DFT results

Compound & Space group & Case & Functional & E$_f$ [eV atom⁻¹] \\
\hline
BaPdIn2 & Cmcm & - & r2SCAN & -0.69 \\
RbHgGeF6 & I4/mmm & - & HSE06 & -2.34 \\
dipotassium pentaselenide (K$_2$Se$_5$) & #63 & - & r2SCAN+rVV10 & -0.69 \\
Y3Ni & Cmcm & - & r2SCAN & -0.18 \\
hexagonal TaCsTe₃ & P6₃/mmc & - & optB86b-vdW & -0.62 \\
RbCuTeS$_3$ & #11 & - & r2SCAN & -0.46 \\
WTeO$_5$ & #4 & - & r2SCAN & -1.75 \\
MgTa2(BO3)4 & P-1 & - & r2SCAN & -2.77 \\
Ba2Cd2BiSb3 & P-4m2 & - & r2SCAN+rVV10 & -0.76 \\
Ga$_2$SiO$_5$ & #2 & - & r2SCAN & -2.41 \\
Ti5Sn3S & P63/mcm & - & r2SCAN & -0.70 \\
SrRh2B2 & I4/mmm & - & r2SCAN & -0.61 \\
Dy$_2$Pd$_4$InBi & #123 & - & r2SCAN & -0.84 \\
Ca5SnSb2 & I4/mcm & - & PBEsol & -0.90 \\
SnMoO$_2$F$_4$ & #113 & - & r2SCAN & -2.36 \\
AgScSe$_2$ & #160 & - & r2SCAN+rVV10 & -1.26 \\
Zn$_2$AlPS$_2$ & #160 & - & PBE & -0.76 \\
CaICl & P3m1 & - & rev-vdW-DF2 & -2.12 \\
ZnFe$_7$O$_8$ & #2 & - & r2SCAN+U & -1.45 \\
NbIr2B2 & Cc & - & r2SCAN & -0.54 \\
CuAuAl$_2$Te$_4$ & #121 & - & r2SCAN & -0.37 \\
RePtB & #187 & - & r2SCAN & -0.27 \\
KNbOBr$_4$ & #5 & without spin polarization & r2SCAN+rVV10 & -1.71 \\
ScNiC$_2$ & #129 & - & r2SCAN & -0.37 \\
Hg15O2 & R-3m & no spin & r2SCAN+rVV10 & -0.06 \\
trigonal HfMo2O8 & P-3m1 & - & PBE0 & -2.42 \\
TlPN$_2$ & #155 & - & r2SCAN+rVV10 & -0.25 \\
PdAg$_5$CdIn & #123 & - & r2SCAN & -0.14 \\
Pb$_2$ThSi$_2$O$_8$ & #12 & - & r2SCAN+rVV10 & -2.80 \\
boron disulfide (BS$_2$) & #14 & - & r2SCAN & -0.46 \\
BaCaSn & Pnma & - & r2SCAN & -0.83 \\
Rb2AtI6Br & P1 & - & r2SCAN+rVV10 & -0.73 \\